DFT results

PBE0 predicts that Ba1 O8 Sr1 W2 (space group I$\bar{4}$, tetragonal) (remark: doubtful: it includes the strain energy of another functional's geometry) has a ΔE$_{mix}$ vs. I41/a BaWO$_{4}$ and I41/a SrWO$_{4}$ of 8.935 meV atom⁻¹.